Calculated properties

Calculations on a Sb substitutional on Ge (Sb_Ge) (site 6 of 8) in ordered GeS0.375Se0.125Te0.5 (Cm, monoclinic) (doped with 12.5% antimony) with PBEsol yield a unit cell dimension a of 17.68 Å, a lattice constant b of 4.015 Å, a lattice parameter c of 12.85 Å, an average bond length at the dopant site (3 nearest neighbors) of 2.719 Å and a change in cell volume per atom of -0.004 %.

With PBEsol, we obtain for Ni2Ge3O8 (C2/m, monoclinic) a mean atomic volume of 10.1 Å3/atom.

With r2SCAN, we obtain for In7P4As2Sb (Cm) a unit cell dimension a of 7.413 Å, a lattice constant b of 4.280 Å and a lattice parameter c of 24.65 Å.

With HSE12s, we obtain for Pt2Ni5Ga2 (C2/m) a calculated band gap Eg of 0.00 eV.